DFT results

When CuAgBiF8 (Cm) is calculated with optB88-vdW, the mean density of states in a window of roughly ±0.4 eV centred on E_F is 0.453 states/eV per atom and the maximum site-projected spin moment is 0.000 μB.
When a film, in (010) orientation, of SrMg5In6 (approximately 7 Å in thickness, {110}-oriented in the parent tetragonal frame, aluminum in place of the outermost indium) is calculated with DFT (PBEsol) (remark: doubtful), the mean density of states in a window of roughly ±0.2 eV centred on E_F is 0.554 states/eV per atom.
When a tantalum atom occupying a cobalt lattice site in D019 MoCo3 (site fraction 1/18) is calculated with DFT (PBEsol), the mean density of states in a window of roughly ±0.4 eV centred on E_F is 1.072 states/eV per atom, the maximum site-projected spin moment is 0.000 μB and the near-E_F spin polarization is -0.03 %.
We ran hybrid DFT (HSE06) on tetragonal V2MoSi (P4_2/mmc, #131) and found that its bulk modulus B_0 is 238 GPa.
When a sheet of As2O3 (C2) (1 layer) is calculated with r2SCAN+D3(BJ), the conduction-band effective mass is 2.11 m₀.
We ran HSE12s on the (10-11) surface of Ir3Cu2 (R-3m) (9.2 Å film) and found that its electron work function is 4.98 eV.
We ran DFT (PBEsol) on monoclinic TaRh (P2/m, #10) and found that its calculated bandgap is 0.00 eV. In the lab, TaRh (phase not stated) shows a band gap of 0 eV (a metal, no gap).
When Co substituting for V in CaV2O4 (I41/amd) (1 in 8) is calculated with DFT (r2SCAN), the total magnetization of the cell is 1.934 μB and the maximum site-projected spin moment is 2.617 μB.